According to transition-state theory on HSE06-D3(BJ)//r2SCAN+rVV10, the reaction Mo(CO)6 → Mo(CO)5* + CO on SiO2(101) (α-cristobalite, 4.9 surface Cl/nm²) (in-plane cell area 1.63 nm², pressure of the gas 10 Pa) (remark: r2SCAN+rVV10 missed its lab check on sticking probabilities) has a lg(r_net / s⁻¹) per site, competing pathways excluded, T = 150 °C of -11.1, a lg(r_net / s⁻¹) per site, competing pathways excluded, T = 250 °C of -8.8, a lg(r_net / s⁻¹) per site, competing pathways excluded, T = 350 °C of -7.2 and a lg(r_net / s⁻¹) per site, competing pathways excluded, T = 450 °C of -6.0. According to transition-state theory on optB88-vdW//r2SCAN+rVV10, the reaction C6H6N* + H* → aniline at a full inhibitor layer of aniline (bound by aniline + OH* → C6H6N* + H2O; 4.3 per nm²) on amorphous InGaZnO4 film surface with an areal OH density of 6.9/nm² (simulation cell cross-section 1.16 nm²) (remark: r2SCAN+rVV10 missed its lab check on layers' densities and losses; one patch of a glass that a learned potential made; the loss may only thin the layer; the slab has a lower form) has a lg(r_net / s⁻¹) per site, competing pathways excluded, T = 150 °C of -3.5, a lg(r_net / s⁻¹) per site, competing pathways excluded, T = 250 °C of -0.3, a lg(r_net / s⁻¹) per site, competing pathways excluded, T = 350 °C of 1.9 and a lg(r_net / s⁻¹) per site, competing pathways excluded, T = 450 °C of 3.5. At the transition-state theory on HSE06-D3(BJ)//r2SCAN+rVV10 level, the reaction [C6H5N]H* + Hf(NMe2)4 → [C6H5N]Hf(NMe2)3* + HNMe2 (Hf(NMe2)4 = tetrakis(dimethylamido)hafnium) at a full inhibitor layer of aniline (bound by aniline + OH* → C6H6N* + H2O; 2.3 per nm²), less one molecule per cell, on hydroxylated monoclinic ZrO2(-111), with 4.5 bridging OH per nm² (1.33 nm² cell, gas at 10 Pa) (remark: not checked against measurements; from a constrained structure, not a true saddle; the top may be a constrained point on the way into the layer; with estimated vibrations) shows a lg(r_net / s⁻¹) per site, competing pathways excluded, T = 150 °C of 3.8, a lg(r_net / s⁻¹) per site, competing pathways excluded, T = 250 °C of 2.0 and a lg(r_net / s⁻¹) per site, competing pathways excluded, T = 350 °C of 0.4. At the transition-state theory on rev-vdW-DF2//r2SCAN+rVV10 level, the reaction HfCl4 → HfCl3* + Cl* at a full inhibitor layer of ethanol (bound by EtOH → C2H5O* + ½ H2; 4.7 per nm²), less one molecule per cell, on bare (111) face of copper (in-plane cell area 1.48 nm², pressure of the gas 10 Pa) (remark: not checked against measurements; includes a rearrangement of the surface; the inhibitors move aside, over an unknown barrier; the product can fall back, so it assumes a further step that takes 1 s; with estimated vibrations) shows a lg(r_net / s⁻¹) per site, competing pathways excluded, T = 150 °C of -3.6, a lg(r_net / s⁻¹) per site, competing pathways excluded, T = 250 °C of -2.7 and a lg(r_net / s⁻¹) per site, competing pathways excluded, T = 350 °C of -2.1. At the transition-state theory on rev-vdW-DF2//r2SCAN+rVV10 level, the reaction O-H* + Mo(cht)(CO)3 → O-Mo(CO)3(cht·H)* (Mo(cht)(CO)3 = tricarbonyl(cycloheptatriene)molybdenum) on Mo native oxide, modeled as a-MoO3 with 4.1 OH/nm² (in-plane cell area 1.46 nm², pressure of the gas 10 Pa) (remark: this method missed its lab check on sticking probabilities; an electron probably moves on adsorption; its electronic state is in doubt; one patch of a glass that a learned potential made; with estimated vibrations) shows a lg(r_net / s⁻¹) per site, competing pathways excluded, T = 150 °C of -16.0, a lg(r_net / s⁻¹) per site, competing pathways excluded, T = 250 °C of -13.4, a lg(r_net / s⁻¹) per site, competing pathways excluded, T = 350 °C of -11.6 and a lg(r_net / s⁻¹) per site, competing pathways excluded, T = 450 °C of -10.3. According to transition-state theory on ωB97M-V//r2SCAN+rVV10, the reaction N-[C3H7Cl2Si]* + Ru(EtCp)2 → N-Ru(EtCp)* + [C3H7Cl2Si]EtCp (Ru(EtCp)2 = bis(ethylcyclopentadienyl)ruthenium) at a full inhibitor layer of trichloro(propyl)silane (bound by Si(nPr)Cl3 + H* → SiC3H7Cl2* + HCl; 2.6 per nm²) on amorphous Si3N4 film surface with NH2 and NH site densities of 4.3 and 4.3 nm⁻², respectively (in-plane cell area 1.16 nm², pressure of the gas 10 Pa) (remark: not checked against measurements; from a constrained structure, not a true saddle; its edge-sharing tetrahedra may be unusually reactive; one patch of a glass that a learned potential made; the final products' energy is unknown; the slab has a lower form; with estimated vibrations) has a lg(r_net / s⁻¹) per site, competing pathways excluded, T = 150 °C of -65.7, a lg(r_net / s⁻¹) per site, competing pathways excluded, T = 250 °C of -53.4 and a lg(r_net / s⁻¹) per site, competing pathways excluded, T = 350 °C of -45.1. At the transition-state theory on rev-vdW-DF2//r2SCAN+rVV10 level, the reaction [CH3S]* + Ru(tmm)(CO)3 → [CH3S]Ru(tmm)(CO)2* + CO (Ru(tmm)(CO)3 = tricarbonyl(trimethylenemethane)ruthenium) at a full inhibitor layer of methanethiol (bound by MeSH → CH3S* + ½ H2; 6.2 per nm²) on clean (100)-oriented TiN surface (in-plane cell area 1.78 nm², pressure of the gas 10 Pa) (remark: not checked against measurements; an unconfirmed saddle; its electronic state is in doubt; with estimated vibrations) shows a lg(r_net / s⁻¹) per site, competing pathways excluded, T = 150 °C of -21.1, a lg(r_net / s⁻¹) per site, competing pathways excluded, T = 250 °C of -17.5 and a lg(r_net / s⁻¹) per site, competing pathways excluded, T = 350 °C of -15.1. At the transition-state theory on rev-vdW-DF2//r2SCAN+rVV10 level, the reaction Hf(MeCp)2Me(OMe) → C14H19HfO* + H* (by C-H scission; Hf(MeCp)2Me(OMe) = methoxo(methyl)bis(methylcyclopentadienyl)hafnium) at a full inhibitor layer of 3-hexyne (bound by hexyne → C6H9* + ½ H2; 3.4 per nm²) on bare (110) face of tungsten (in-plane cell area 1.48 nm², pressure of the gas 10 Pa) (remark: not checked against measurements; a product has no bond to the surface, and might desorb; assumes that the H is carried off; with estimated vibrations) shows a lg(r_net / s⁻¹) per site, competing pathways excluded, T = 150 °C of -18.8, a lg(r_net / s⁻¹) per site, competing pathways excluded, T = 250 °C of -16.1 and a lg(r_net / s⁻¹) per site, competing pathways excluded, T = 350 °C of -14.1. At the transition-state theory on r2SCAN+rVV10 level, the reaction O-H* + Mo(NMe2)4 → O-Mo(NMe2)3* + HNMe2 (Mo(NMe2)4 = tetrakis(dimethylamido)molybdenum) on amorphous Al2O3 with 7.2 OH per nm² (1.11 nm² cell, gas at 10 Pa) (remark: this method missed its lab check on sticking probabilities; a lower path may exist; a lower, reacted state exists; a structure isn't fully relaxed; one patch of a glass that a learned potential made; the slab has a lower form) shows a lg(r_net / s⁻¹) per site, competing pathways excluded, T = 150 °C of 4.2, a lg(r_net / s⁻¹) per site, competing pathways excluded, T = 250 °C of 4.1, a lg(r_net / s⁻¹) per site, competing pathways excluded, T = 350 °C of 3.8 and a lg(r_net / s⁻¹) per site, competing pathways excluded, T = 450 °C of 2.9. At the transition-state theory on rev-vdW-DF2//r2SCAN+rVV10 level, the reaction O-H* + Ru(acac)3 → O-Ru(acac)2* + Hacac (Ru(acac)3 = tris(acetylacetonato)ruthenium) on amorphous WO3 with 4.1 OH per nm² (a model of tungsten's native oxide) (1.46 nm² cell, gas at 10 Pa) (remark: this method missed its lab check on sticking probabilities; a higher saddle may lie on the way; an unconfirmed saddle; one patch of a glass that a learned potential made) shows a lg(r_net / s⁻¹) per site, competing pathways excluded, T = 150 °C of 0.3, a lg(r_net / s⁻¹) per site, competing pathways excluded, T = 250 °C of -0.5, a lg(r_net / s⁻¹) per site, competing pathways excluded, T = 350 °C of -1.0 and a lg(r_net / s⁻¹) per site, competing pathways excluded, T = 450 °C of -1.4. At the transition-state theory on rev-vdW-DF2//r2SCAN+rVV10 level, the reaction [C5H14NSi]* + AlCl3 → Cl* + [C5H14NSi]AlCl2* at a full inhibitor layer of (dimethylamino)trimethylsilane (bound by SiMe3(NMe2) → SiC5H14N* + ½ H2; 1.9 per nm²) on bare (0001) face of ruthenium (in-plane cell area 1.57 nm², pressure of the gas 10 Pa) (remark: not checked against measurements; from a constrained structure, not a true saddle; other bonds change too; with estimated vibrations) shows a lg(r_net / s⁻¹) per site, competing pathways excluded, T = 150 °C of -8.8, a lg(r_net / s⁻¹) per site, competing pathways excluded, T = 250 °C of -5.5 and a lg(r_net / s⁻¹) per site, competing pathways excluded, T = 350 °C of -4.5. According to transition-state theory on optB88-vdW//r2SCAN+rVV10, the reaction Mo(CO)6 → Mo(CO)5* + CO on H/Si0.5Ge0.5(100)-(2×1) (two H per dimer, one on each atom) (in-plane cell area 1.22 nm², pressure of the gas 10 Pa) (remark: r2SCAN+rVV10 missed its lab check on sticking probabilities; one random arrangement of the alloy) has a lg(r_net / s⁻¹) per site, competing pathways excluded, T = 150 °C of -9.1, a lg(r_net / s⁻¹) per site, competing pathways excluded, T = 250 °C of -7.2, a lg(r_net / s⁻¹) per site, competing pathways excluded, T = 350 °C of -5.9 and a lg(r_net / s⁻¹) per site, competing pathways excluded, T = 450 °C of -4.9.